Q: What does r²SCAN give for Sc5Zr4 (#139)?
A: The field gradient Vzz (Zr) is 1.04 ×10²¹ V/m², the field gradient's asymmetry (Zr) is 0.45, the quadrupole coupling size (Zr) is 4.42 MHz and the highest NQR line (Zr) is 1.28 MHz.

Task: estimate the r2SCAN+rVV10 result for BiPt2Te3 (#164).
Answer: absorption of a small sphere in water (400 to 700 nm) 15 μm²/μm³ and absorption of a small sphere in water (700 to 1350 nm) 4.9 μm²/μm³

Q: What does HSE06 give for KNaAgP (P21/m)?
A: The theoretical band gap is 1.50 eV.

Task: estimate the r2SCAN+rVV10 result for C5H5BF3NO (#2).
Answer: elastic constant (C24) -0.4 GPa, elastic constant (C25) 0.6 GPa, elastic constant (C26) -10.0 GPa, elastic constant (C34) 0.9 GPa, elastic constant (C35) -1.2 GPa and elastic constant (C36) 2.2 GPa

Task: estimate the r2SCAN+rVV10 result for BiCrTe2 (#166).
Answer: states at Fermi level with spin-orbit coupling 0.29 per eV per atom

Q: What does r2SCAN+rVV10 give for La3SbPO (#11)?
A: The reflectance (450 nm) is 30 %, the reflectance (550 nm) is 29 %, the reflectance (633 nm) is 28 % and the reflectance (650 nm) is 28 %.

When Bi2S3 (Pnma) is measured, the bulk modulus is 36.6 GPa.
Q: What does r2SCAN+rVV10 give for Bi2S3 (#167)?
A: The gap slope with pressure is -45.5 meV/GPa, the theoretical gap slope with log volume is 2.65 eV, the theoretical least direct gap slope with log volume is 1.87 eV and the hydrostatic bulk modulus is 58.2 GPa.

Q: What does r²SCAN give for CuAg4 (C2/m)?
A: The interband ε2 (0.5 eV) is 21, the interband ε2 (0.75 eV) is 7.4, the interband ε2 (1 eV) is 2.9, the interband ε2 (1.25 eV) is 1.4, the interband ε2 (1.5 eV) is 0.80 and the interband ε2 (2 eV) is 1.2.